compound  space group  case  functional  result
S3SeZn4  P-43m  N in an interstitial position, ordered phase of the alloy  HSE06  d_min(N–S), q = +1 1.56 angstrom; d_min(N–S), q = 0 1.65 angstrom; d_min(N–S), q = -1 1.66 angstrom
galena (PbS)  -  N in an interstitial position  r2SCAN+rVV10  d_min(N–S), q = -1 1.70 angstrom